HfZrC₂ (space group R-3m), neutral Zr-on-Hf antisite defect (Zr(Hf)), 28-atom supercell
functional: r2SCAN+SOC
remark: doubtful
density of states within about 0.4 eV of the Fermi level: 0.120 states/eV per atom

CdSn₅O₆ (space group Pmm2)
functional: r2SCAN+rVV10
density of states within about 0.4 eV of the Fermi level: 0.112 states/eV per atom

TiC (space group P63/mmc), B substituting for C, 1 in 16
functional: optB88-vdW
density of states within about 0.4 eV of the Fermi level: 0.165 states/eV per atom

ditungsten boride (W₂B) (space group I4/mcm), with -2% equibiaxial strain applied parallel to (001)
functional: TPSS
density of states within about 0.4 eV of the Fermi level: 0.527 states/eV per atom

Cd₂SbAuTe₅ (space group P3m1), neutral Cd-on-Sb antisite defect (Cd(Sb)), 36-atom supercell
functional: PBE+D3(BJ)
density of states within about 0.4 eV of the Fermi level: 0.430 states/eV per atom

tungsten mononitride (WN) (space group P3m1), with +1.2% equibiaxial strain applied parallel to (0001)
functional: AM05
density of states within about 0.4 eV of the Fermi level: 0.527 states/eV per atom

Hf₂NbTi₅Si₈ (space group Pmm2), substitutional Na impurity at the Hf site (Na(Hf)) (site 1 of 2), 1 out of 4
functional: r2SCAN
density of states within about 0.4 eV of the Fermi level: 0.529 states/eV per atom

WHfSe₂Te₂ (space group P-6m2), substitutional As impurity at the Te site (As(Te)), 1 out of 8
functional: PBE+D3(BJ)
density of states within about 0.4 eV of the Fermi level: 0.475 states/eV per atom